Relaxed structures from a DFT study of Fe on In's site in InAl3P4 (P-43m)

They can include metastable forms and reference structures, such as a clean host or a free molecule. Learned potentials proposed many of the starting structures, and made any amorphous part.

A periodic cell (Al36FeIn11P48, charge -1, atomic moments summing to 3.5 μB), relaxed in r2SCAN:
96
Lattice="5.5794 11.1589 5.5794 5.5794 5.5794 -11.1589 -5.5794 11.1589 -5.5794" pbc="T T T"
Al 2.797 22.312 -13.939
P 1.453 15.282 -12.622
Al 2.784 13.951 -11.165
In 0.001 16.747 -11.174
Al 2.79 19.529 -11.166
P 4.125 9.701 -9.704
P 1.456 12.616 -9.699
P -1.451 15.286 -9.712
P 4.128 15.282 -9.707
P 1.461 18.196 -9.699
P 4.128 20.858 -9.706
P 7.038 23.778 -9.699
Al 5.599 8.331 -8.409
Al 2.79 11.149 -8.373
Al -0.008 13.945 -8.366
Al 5.589 13.954 -8.363
Al 2.791 16.732 -8.367
Al 5.589 19.529 -8.365
Al 2.793 22.314 -8.366
Al 5.559 25.139 -8.405
P 4.117 7.04 -7.049
P 1.447 9.707 -7.031
P 7.029 9.691 -7.048
P -1.471 12.619 -7.041
P 4.118 12.619 -7.042
P 1.448 15.285 -7.029
P 7.044 15.283 -7.029
P 4.118 18.2 -7.037
P 1.454 20.861 -7.029
P 7.045 20.852 -7.022
P 4.125 23.781 -7.046
Al 2.792 8.366 -5.586
In -0.015 11.168 -5.578
In 5.593 11.166 -5.589
Al -2.83 13.912 -5.559
Al 2.79 13.949 -5.578
Al 8.409 13.982 -5.555
In -0.01 16.745 -5.566
In 5.591 16.744 -5.58
Al 2.788 19.527 -5.566
Al 8.407 19.49 -5.594
In 5.572 22.317 -5.578
P -4.216 12.537 -4.216
P 9.8 15.358 -4.217
P 1.459 7.037 -4.123
P -1.463 9.704 -4.127
P 4.13 9.707 -4.132
P 1.459 12.617 -4.117
P 7.05 12.619 -4.124
P -1.469 15.272 -4.128
P 4.129 15.282 -4.125
P 1.453 18.199 -4.108
P 7.043 18.194 -4.118
P 4.109 20.87 -4.107
Al 2.785 5.569 -2.789
Al -0.007 8.371 -2.796
Al 5.58 8.37 -2.788
Al -2.838 11.174 -2.837
Al 2.791 11.152 -2.788
Al -0.008 13.949 -2.788
Al 5.59 13.948 -2.789
Al 2.791 16.734 -2.785
Al 8.416 16.713 -2.838
Al 5.577 19.522 -2.792
Al 0.024 19.563 -2.749
Al 2.741 22.293 -2.742
P 1.455 4.12 -1.454
P -1.464 7.035 -1.463
P 4.116 7.039 -1.46
P 1.451 9.702 -1.452
P -1.475 12.61 -1.475
P 4.121 12.619 -1.46
P 7.051 15.291 -1.469
P -1.459 18.204 -1.46
P 4.111 18.203 -1.454
P 1.453 15.278 -1.45
P 1.363 20.938 -1.358
Fe -0.001 0 0
In 0 5.578 -0.001
Al 2.793 8.374 0.01
In 0 11.175 0.001
In 5.578 11.165 0.013
Al 2.793 13.949 0.012
Al 8.366 13.944 -0.002
In 5.579 16.738 -0.007
In -0.001 16.754 0
Al 2.753 19.559 -0.019
P 1.461 7.033 1.463
P 4.128 9.702 1.464
P 1.475 12.609 1.477
P 7.041 12.616 1.464
P 4.137 15.273 1.465
Al 2.839 11.173 2.839
Al 5.563 13.91 2.828
Al 2.783 16.73 2.783
P 4.215 12.54 4.217

A periodic cell (Al36FeIn11P48, charge +1, atomic moments summing to 3.6 μB), relaxed in r2SCAN:
96
Lattice="5.5794 11.1589 5.5794 5.5794 5.5794 -11.1589 -5.5794 11.1589 -5.5794" pbc="T T T"
P 1.358 18.101 -15.374
Al 0.024 13.984 -13.973
Al 2.768 16.744 -13.968
P 4.121 12.634 -12.615
P 1.456 15.292 -12.608
P 4.108 18.203 -12.629
In -0.005 11.18 -11.153
In 0.003 16.753 -11.157
Al 2.786 19.535 -11.164
Al 2.82 8.364 -11.146
Al 2.791 13.963 -11.15
P 4.129 9.724 -9.703
P 1.451 12.629 -9.695
P -1.456 15.295 -9.701
P 4.127 15.3 -9.701
P 1.454 18.206 -9.698
P 4.126 20.866 -9.708
Al 2.823 5.622 -8.401
Al -0.011 8.392 -8.359
Al 5.575 8.36 -8.401
Al 2.789 11.174 -8.364
Al -0.003 13.968 -8.361
Al 5.58 13.966 -8.367
Al 2.787 16.752 -8.364
Al 5.581 19.54 -8.362
Al 2.8 22.337 -8.382
Al -2.824 11.196 -8.34
P 7.03 9.691 -7.056
P 4.134 23.801 -7.055
P 4.131 7.053 -7.034
P 1.457 9.716 -7.032
P -1.461 12.628 -7.028
P 4.122 12.634 -7.034
P 1.45 15.302 -7.022
P 7.035 15.306 -7.037
P 4.111 18.219 -7.028
P 1.456 20.89 -7.038
P 7.05 20.855 -7.018
Al 2.8 2.814 -5.591
In 0.007 5.603 -5.583
Al -2.815 8.403 -5.56
Al 2.798 8.392 -5.578
In 0 11.175 -5.575
In 5.596 11.18 -5.596
Al -2.823 13.937 -5.585
Al 2.789 13.968 -5.573
Al 8.396 13.989 -5.605
In -0.019 16.755 -5.565
In 5.577 16.764 -5.584
Al 2.77 19.55 -5.572
P 9.807 15.376 -4.225
P 1.463 7.052 -4.126
P -1.452 9.714 -4.123
P 4.138 9.727 -4.128
P 1.46 12.628 -4.123
P 7.061 12.646 -4.141
P -1.478 15.268 -4.129
P 4.122 15.311 -4.125
P 1.438 18.221 -4.101
P 7.029 18.217 -4.124
P 4.094 20.884 -4.104
Al 0.014 2.785 -2.761
Al -2.781 5.583 -2.78
Al 2.793 5.596 -2.79
Al 0.005 8.385 -2.786
Al 5.585 8.391 -2.79
Al 2.796 11.176 -2.791
Al -0.006 13.955 -2.791
Al 5.589 13.974 -2.81
Al 2.778 16.756 -2.781
Al -0.022 19.567 -2.767
P 4.124 7.053 -1.458
P 1.459 9.722 -1.453
P 4.133 12.643 -1.469
P 1.451 15.287 -1.453
P 7.056 15.307 -1.484
P -1.466 18.197 -1.467
P 1.454 4.143 -1.45
P 4.104 18.221 -1.446
P 1.349 20.952 -1.352
Fe 0 0.018 -0.002
In 0.002 5.61 0.003
Al 2.791 8.386 -0.001
In 0.001 11.182 0.002
In 5.574 11.184 -0.006
Al 2.797 13.963 0.002
In -0.004 16.753 -0.003
P 7.033 12.637 1.448
P 1.46 7.055 1.46
P 4.122 9.725 1.453
P 1.472 12.633 1.469
P 4.142 15.276 1.47
P 1.462 18.191 1.462
Al 2.781 5.58 2.78
Al 2.814 11.178 2.812
P 4.221 12.533 4.222

A periodic cell (Al36FeIn11P48, charge -2, atomic moments summing to 2.6 μB), relaxed in r2SCAN:
96
Lattice="5.5794 11.1589 5.5794 5.5794 5.5794 -11.1589 -5.5794 11.1589 -5.5794" pbc="T T T"
P 1.45 15.279 -12.629
Al 2.777 13.951 -11.172
In 0.001 16.744 -11.183
Al 2.792 19.531 -11.169
P 4.125 9.69 -9.705
P 1.456 12.611 -9.703
P -1.45 15.284 -9.713
P 4.128 15.275 -9.71
P 1.462 18.195 -9.7
P 4.13 20.859 -9.707
Al 5.615 8.307 -8.427
Al 2.792 11.14 -8.378
Al -0.013 13.936 -8.366
Al 5.595 13.955 -8.359
Al 2.793 16.728 -8.369
Al 5.593 19.53 -8.366
Al 2.794 22.317 -8.366
Al 5.537 25.157 -8.429
P 4.116 7.035 -7.054
P 7.027 9.689 -7.051
P 1.445 9.704 -7.03
P -1.476 12.614 -7.043
P 4.119 12.614 -7.043
P 1.446 15.283 -7.032
P 7.053 15.277 -7.029
P 4.12 18.195 -7.04
P 1.455 20.86 -7.029
P 7.049 20.85 -7.024
P 4.123 23.785 -7.047
Al 2.792 8.357 -5.591
In -0.024 11.165 -5.578
In 5.6 11.165 -5.587
Al 2.791 13.947 -5.579
In -0.007 16.744 -5.559
In 5.601 16.739 -5.582
Al 2.795 19.526 -5.567
Al 8.424 19.466 -5.612
In 5.571 22.312 -5.589
Al -2.849 13.886 -5.543
Al 8.432 13.999 -5.535
P -4.235 12.5 -4.234
P 9.822 15.393 -4.24
P 1.456 7.031 -4.123
P -1.47 9.7 -4.129
P 4.128 9.704 -4.134
P 1.459 12.616 -4.117
P 7.05 12.622 -4.122
P -1.472 15.268 -4.132
P 4.129 15.281 -4.126
P 1.457 18.201 -4.109
P 7.049 18.188 -4.12
P 4.119 20.866 -4.112
Al 2.78 5.56 -2.787
Al -0.014 8.371 -2.802
Al 5.579 8.369 -2.788
Al 2.79 11.149 -2.786
Al -2.85 11.188 -2.849
Al 5.591 13.947 -2.784
Al -0.011 13.952 -2.787
Al -2.777 16.733 -2.777
Al 2.793 16.737 -2.786
Al 8.427 16.688 -2.849
Al 5.583 19.513 -2.801
Al 0.045 19.58 -2.727
Al 2.729 22.267 -2.733
P 1.454 4.11 -1.455
P -1.463 7.031 -1.463
P 4.116 7.035 -1.46
P 1.449 9.695 -1.451
P -1.474 12.61 -1.473
P 4.12 12.615 -1.459
P 7.047 15.287 -1.46
P -1.46 18.209 -1.461
P 4.111 18.206 -1.457
P 1.452 15.279 -1.45
P 1.34 20.973 -1.336
Fe -0.004 0.005 -0.003
In -0.001 5.566 -0.001
Al 2.799 8.375 0.016
In -0.001 11.178 -0.001
In 5.577 11.16 0.022
Al 8.358 13.935 0.004
Al 2.792 13.95 0.014
In 5.57 16.733 -0.009
In -0.001 16.764 -0.001
Al 2.73 19.577 -0.041
P 1.461 7.03 1.462
P 4.129 9.697 1.472
P 1.471 12.608 1.471
P 7.039 12.61 1.47
P 4.135 15.271 1.469
P 1.458 18.205 1.459
Al 2.849 11.188 2.849
Al 5.546 13.886 2.844
Al 2.777 16.73 2.777
P 4.23 12.505 4.231

A periodic cell (Al36FeIn11P48, atomic moments summing to 4.1 μB), relaxed in r2SCAN:
96
Lattice="5.5794 11.1589 5.5794 5.5794 5.5794 -11.1589 -5.5794 11.1589 -5.5794" pbc="T T T"
P 1.363 18.108 -15.373
Al 0.008 13.978 -13.974
Al 2.762 16.743 -13.973
Al 2.794 11.152 -13.942
P 1.456 15.29 -12.614
P 4.111 23.781 -12.623
Fe 5.579 5.582 -11.157
Al 2.818 8.348 -11.153
In -0.004 11.171 -11.158
Al 2.789 13.955 -11.158
In 0 16.752 -11.165
Al 2.788 19.525 -11.157
P 4.127 9.707 -9.703
P 1.46 12.624 -9.694
P -1.448 15.29 -9.708
P 4.125 15.291 -9.704
P 1.457 18.196 -9.696
P 7.053 18.197 -9.683
P 4.132 20.866 -9.711
Al 2.814 5.588 -8.399
Al 5.58 8.349 -8.397
Al -0.006 8.381 -8.363
Al 2.789 11.157 -8.367
Al 0.001 13.959 -8.364
Al 5.581 13.957 -8.369
Al 2.788 16.738 -8.364
Al 5.58 19.528 -8.365
Al 2.795 22.318 -8.374
Al -2.817 11.167 -8.338
P 4.123 23.797 -7.058
P 4.118 7.047 -7.046
P 1.453 9.71 -7.027
P 7.037 9.687 -7.049
P -1.464 12.63 -7.038
P 4.117 12.627 -7.041
P 1.449 15.296 -7.02
P 7.037 15.29 -7.035
P 4.115 18.202 -7.031
P 7.045 20.847 -7.024
P 1.451 20.875 -7.031
Al 2.792 2.799 -5.582
In 0.001 5.591 -5.581
Al -2.817 8.401 -5.572
Al 2.795 8.377 -5.578
In -0.007 11.17 -5.579
In 5.594 11.172 -5.594
Al -2.82 13.928 -5.579
Al 2.79 13.956 -5.574
Al 8.398 13.985 -5.581
In -0.016 16.752 -5.563
In 5.586 16.751 -5.58
Al 2.779 19.535 -5.574
P 9.797 15.375 -4.21
P 1.463 7.046 -4.118
P -1.459 9.712 -4.123
P 4.137 9.717 -4.13
P 1.46 12.617 -4.123
P 7.06 12.635 -4.129
P -1.472 15.266 -4.123
P 4.127 15.297 -4.127
P 1.45 18.215 -4.097
P 7.035 18.209 -4.116
P 4.101 20.874 -4.109
Al 0.005 2.769 -2.761
Al 2.791 5.577 -2.791
Al -0.001 8.378 -2.79
Al 5.582 8.376 -2.789
Al 2.793 11.16 -2.791
Al -0.001 13.946 -2.791
Al 5.584 13.957 -2.799
Al 2.784 16.739 -2.782
Al -0.007 19.561 -2.759
P 1.455 4.129 -1.453
P -1.46 7.045 -1.459
P 4.116 7.047 -1.461
P 1.455 9.711 -1.453
P -1.475 12.621 -1.474
P 4.124 12.624 -1.464
P 7.049 15.294 -1.476
P 4.099 18.217 -1.453
P 1.446 15.286 -1.447
P 1.365 20.954 -1.363
In -0.001 5.588 0
Al 2.789 8.377 0.004
In -0.001 11.175 0
In 5.577 11.172 0.006
Al 2.791 13.948 0.002
In -0.001 16.758 0
P 1.458 7.043 1.459
P 4.125 9.711 1.458
P 7.042 12.624 1.461
P 4.132 15.269 1.467
P 1.465 18.197 1.464
Al 2.784 5.575 2.785
Al 2.819 11.163 2.82
P 4.217 12.531 4.217
